Simulation summary

According to r2SCAN+rVV10, hexagonal Mg(SH)I (P63mc, hexagonal) has an average atomic basin volume of magnesium from Bader analysis of 6.2 Å³, an average atomic basin volume of hydrogen from Bader analysis of 6.4 Å³, an average atomic basin volume of sulfur from Bader analysis of 32.4 Å³ and an average atomic basin volume of iodine from Bader analysis of 45.5 Å³.

At the r2SCAN+U+rVV10 level, trigonal KTl3Mn2Cl9 (P-3m1, trigonal) shows an average atomic basin volume of potassium from Bader analysis of 20.9 Å³, an average atomic basin volume of thallium from Bader analysis of 31.8 Å³, an average atomic basin volume of manganese from Bader analysis of 10.1 Å³ and an average atomic basin volume of chlorine from Bader analysis of 29.0 Å³.

According to DFT (r2SCAN), orthorhombic Nb2WMo2 (Cmcm, orthorhombic) has an average atomic basin volume of niobium from Bader analysis of 14.7 Å³, an average atomic basin volume of tungsten from Bader analysis of 18.9 Å³ and an average atomic basin volume of molybdenum from Bader analysis of 17.2 Å³.

According to DFT (r2SCAN), orthorhombic Cr6BC3 (Amm2, orthorhombic) has an average atomic basin volume of chromium from Bader analysis of 8.9 Å³, an average atomic basin volume of boron from Bader analysis of 10.0 Å³ and an average atomic basin volume of carbon from Bader analysis of 9.6 Å³.

According to DFT (r2SCAN), hexagonal ordered Zr0.5Ti0.5Pt3 (P63/mmc, hexagonal) has an average atomic basin volume of zirconium from Bader analysis of 11.2 Å³, an average atomic basin volume of titanium from Bader analysis of 9.2 Å³ and an average atomic basin volume of platinum from Bader analysis of 17.5 Å³.

According to DFT (r2SCAN), strontium feldspar (SrAl2Si2O8) has an average atomic basin volume of strontium from Bader analysis of 18.2 Å³, an average atomic basin volume of aluminum from Bader analysis of 3.5 Å³, an average atomic basin volume of silicon from Bader analysis of 2.8 Å³ and an average atomic basin volume of oxygen from Bader analysis of 18.1 Å³.

At the DFT (r2SCAN) level, orthorhombic YCoSi2 (Cmcm, orthorhombic) shows an average atomic basin volume of yttrium from Bader analysis of 14.6 Å³, an average atomic basin volume of cobalt from Bader analysis of 15.0 Å³ and an average atomic basin volume of silicon from Bader analysis of 17.4 Å³.

According to DFT (r2SCAN), Li6AsS5I (Cc) has an average atomic basin volume of lithium from Bader analysis of 3.9 Å³, an average atomic basin volume of arsenic from Bader analysis of 13.9 Å³, an average atomic basin volume of sulfur from Bader analysis of 35.4 Å³ and an average atomic basin volume of iodine from Bader analysis of 54.2 Å³.

According to r2SCAN+rVV10, C6H3OP (Pnma) has an average atomic basin volume of carbon from Bader analysis of 17.7 Å³, an average atomic basin volume of hydrogen from Bader analysis of 4.7 Å³, an average atomic basin volume of phosphorus from Bader analysis of 4.0 Å³ and an average atomic basin volume of oxygen from Bader analysis of 19.2 Å³.

According to r2SCAN+U, Li3CrF6 (Pna21) has an average atomic basin volume of lithium from Bader analysis of 2.9 Å³, an average atomic basin volume of chromium from Bader analysis of 7.4 Å³ and an average atomic basin volume of fluorine from Bader analysis of 13.8 Å³.

According to r2SCAN+U, Sr2FeAlO6 (P4/mmm) has an average atomic basin volume of strontium from Bader analysis of 14.7 Å³, an average atomic basin volume of iron from Bader analysis of 6.4 Å³, an average atomic basin volume of aluminum from Bader analysis of 3.2 Å³ and an average atomic basin volume of oxygen from Bader analysis of 12.0 Å³.

At the r2SCAN+rVV10 level, monoclinic Cm6IrCl11 (C2/m, monoclinic) shows a mean Bader volume per curium atom of 20.3 Å³, an average atomic basin volume of iridium from Bader analysis of 32.3 Å³ and an average atomic basin volume of chlorine from Bader analysis of 27.2 Å³.